Calculated properties

| formula | space group | system | theory | remark | result |
|---|---|---|---|---|---|
| hafnium dioxide (HfO$_2$) | Pca2$_1$ | complex formed by a La substitutional on Hf and a N substitutional on O (La$_{\mathrm{Hf}}$–N$_{\mathrm{O}}$), lowest-energy configuration for each charge state | r2SCAN | its two charges lie on unlike sites or axes; not checked against measurements | (+/0) thermodynamic transition level above the valence band edge 1.16 eV; ∂(ε(+1/0) − E$_{VBM}$)/∂P -8 meV/GPa; ∂(E$_{CBM}$ − ε(+1/0))/∂P 19 meV/GPa |
| substitutional NO on the S site in freestanding single-layer 1T-HfS$_2$ | - | - | r²SCAN+rVV10 + SOC | such values missed their lab check | (0/-) thermodynamic transition level above the valence band edge 0.25 eV; (0/-) thermodynamic transition level below the conduction band edge 1.31 eV; position of the 0/-1 defect transition level relative to E$_{vac}$ -6.39 eV |
| rhombohedral barium titanium oxide | R3m | Ru interstitial defect (Ru$_{\mathrm{i}}$) | r²SCAN with HSE06 band edges | not converged with the cell's size; a lower state may be missing; less sure for a partly filled d or f shell; a charge may not be stable; an unsure finite-size correction; the carriers may be the host's own; the host's gap is unsure | (6+/5+) thermodynamic transition level above the valence band edge 0.24 eV; (6+/5+) thermodynamic transition level below the conduction band edge 3.72 eV |
| Nb_i in a-SiN:H ([H] = 20 at.%) | - | averaged over the lowest-energy site in each cell | PBEsol on r²SCAN geometries | not checked against measurements; the glass is a bond-switching model; the guest binds to a flaw of the glass in some cells; this method may prefer other sites; inside a band | (4+/3+) thermodynamic transition level above the valence band edge -0.34 eV |
| YAG (Y3Al5O12) | Ia-3d | Ir on Al's site, on the 16a site with 6 O neighbours at a mean 1.92 Å | G₀W₀@r²SCAN + r²SCAN relaxation energies | spin-orbit coupling matters here, and is left out; less sure for a partly filled d or f shell; the host's gap may be too narrow; not converged with the cell's size; not checked against measurements | (+/0) thermodynamic transition level above the valence band edge 3.13 eV |
| zircon-type hafnium orthosilicate | - | Ni substitutional on Hf (Ni$_{\mathrm{Hf}}$), lowest-energy configuration for each charge state | HSE06 | not checked against measurements | (0/-) thermodynamic transition level above the valence band edge 1.05 eV; ∂(ε(0/-1) − E$_{VBM}$)/∂P -33 meV/GPa; ∂(E$_{CBM}$ − ε(0/-1))/∂P 57 meV/GPa |
| α-aluminium oxide | R$\bar{3}$c | Be substitutional on Al (Be$_{\mathrm{Al}}$) | DD-RSH-CAM | a charge may not be stable; the carriers may be the host's own; the host's gap may be too wide; this method missed its lab check | (+/0) thermodynamic transition level above the valence band edge 2.28 eV |
| tetragonal strontium titanium oxide | I4/mcm | Pt substitutional on Ti (Pt$_{\mathrm{Ti}}$), spin state with total moment 0 μB for defect charge 0 and 1 μB for defect charge -1 | r2SCAN | one charge would lose its carrier to a band; depends on the cell's size; may include a distortion of the host itself; this method missed its lab check | (0/-) thermodynamic transition level above the valence band edge 2.67 eV; (0/-) thermodynamic transition level below the conduction band edge -0.37 eV |
| bixbyite lanthanum(III) oxide | - | N interstitial defect (N$_{\mathrm{i}}$) | G₀W₀@r²SCAN + r²SCAN relaxation energies | a lower state may be missing; r2SCAN misplaces the host's 4f levels; the host's gap may be too narrow; not converged with the cell's size; not checked against measurements | (3+/2+) thermodynamic transition level above the valence band edge 0.88 eV |
| InAl3As4 | P-43m | Pb on In's site, an ordered alloy | r²SCAN with HSE06 band edges | spin-orbit coupling matters here, and is left out; this method missed its lab check | (+/0) thermodynamic transition level above the valence band edge 1.45 eV; (+/0) thermodynamic transition level below the conduction band edge 0.70 eV; (0/-) thermodynamic transition level above the valence band edge 1.87 eV; (0/-) thermodynamic transition level below the conduction band edge 0.28 eV |
| 3C-carborundum | F$\bar{4}$3m | complex formed by an Al substitutional on Si and a B substitutional on C (Al$_{\mathrm{Si}}$–B$_{\mathrm{C}}$), lowest-energy configuration for each charge state | DD-r²SCAN | the pair may not be bound; not checked against measurements | (-/2-) thermodynamic transition level above the valence band edge 2.24 eV; ∂(ε(-1/-2) − E$_{VBM}$)/∂P 5 meV/GPa; ∂(E$_{CBM}$ − ε(-1/-2))/∂P -7 meV/GPa |
| bixbyite scandium(III) oxide | - | Ti interstitial defect (Ti$_{\mathrm{i}}$) | r²SCAN with HSE06 band edges | a lower state may be missing; less sure for a partly filled d or f shell; a charge may not be stable; the host's gap may be too narrow | (-/2-) thermodynamic transition level above the valence band edge 5.54 eV; (-/2-) thermodynamic transition level below the conduction band edge 0.16 eV |